DFT results

Formula  Space group  Method  Average distance from Zr to its 9 nearest neighbors [Å]
ordered Hf0.5Zr0.5O2  Pmn21  r2SCAN  2.274